Computed values

[evGW0@PBEsol] LiAgAl2Sn2Se8 (Imm2), +1.5% uniaxial deformation along [001]: theoretical lowest direct bandgap = 0.699 eV, median photon energy of the optical transitions = 5.071 eV
[PBEsol] MgCd5Se2Te4 (P3m1): lowest zone-centre optic mode frequency (negative when imaginary) = 18.01 1/cm
[r2SCAN] Pu2O2S (P-3m1), +0.8% uniaxial deformation along [0001] (remark: without LO-TO splitting): highest-frequency Γ mode without LO–TO splitting = 403 1/cm
[PBEsol+D3(BJ)] AgNCO (Cm): heat of formation = 0.37 eV atom⁻¹